Ga1 Mn1 O8 P2 (P-1, triclinic); r²SCAN+U; calculated band gap E_g: 1.72 eV
potassium molybdenum oxide KMo2O5 (Immm, orthorhombic), (0 0 1) surface; r2SCAN; work function Φ: 1.06 eV
tungsten technetium carbide WTc3C2 (P63/mmc, hexagonal), dilute O solute; r2SCAN; E_sol(O_C): -2.36 eV; heat of solution of oxygen on the carbon sublattice at the solubility limit: 0.75 eV; ΔV per O-for-C substitution: -0.3 Å^3
C2 F6 S1 (P21/m, monoclinic); DD-r²SCANH; E_g^dir − E_g (DD-r2SCANH): 0.09 eV
Al1 Ca1 Ge1 N3 (Cc, monoclinic); r²SCAN+rVV10; net magnetization: 0.00 μB per atom
Bi5 Cl1 Mo1 Na5 Rb12 (Amm2, orthorhombic); r²SCAN+rVV10 (remark: the magnetic order is undecided); net magnetization: 0.21 μB per atom
Ca1 F1 O3 Sc2 (Cmcm, orthorhombic); PBEsol; bulk modulus B: 135 GPa
intermetallic MnFe3Co4 (R-3m, rhombohedral); the RPA on formation and cohesion (on r²SCAN's orbitals) (remark: from α-Mn and ferromagnetic hcp Co); ΔE_f^RPA: -0.10 eV per atom
iron boride FeB (I41/amd, tetragonal); r2SCAN; ΔH_f: -0.26 eV per atom [measured: FeB (Pnma): formation enthalpy = -17 kcal/mol (298 K)]
Ni3Pt8Zn (P-3m1); r2SCAN; ΔH_f: -0.21 eV per atom
intermetallic BaRu2Al9 (P6/mmm, hexagonal); r2SCAN; shear modulus G: 43 GPa; modulus of elasticity: 109 GPa
mercury cadmium beryllium selenide HgCdBe3Se5 (C2221, orthorhombic); r2SCAN; mass per unit volume: 5.73 g cm⁻³; energy above the convex hull of competing phases: 51 meV atom⁻¹; crystal binding energy relative to isolated atoms: 3.28 eV per atom